With HSE06 ΔSCF on r2SCAN geometries, we obtain for an O atom (neighbours In at 2.07 Å (which has 5 O), In at 2.11 Å (5 O), In at 2.15 Å (6 O); 2.51 Å from the defect) at an O vacancy holding one H (charge -1; as H on metal; the missing O was bonded to 1 In, 1 Ga and 2 Zn; nearest metals Ga at 1.7 Å, Zn at 1.9 Å, In at 2.4 Å, Zn at 2.5 Å and Ga at 3.5 Å) in a-InGaZnO4 (cooling rate 3 K/ps) (remark: not checked against measurements; a learned potential made the glass; it may ionize in a larger cell; metals trap two of the electrons, and in HSE06 such forms are almost never as stable as charge +1; without the cell's charged background, about 0.2 eV higher per unit of positive charge) a XPS chemical shift ΔEb of the O 1s level relative to its mean in the defect-free film of -0.44 eV.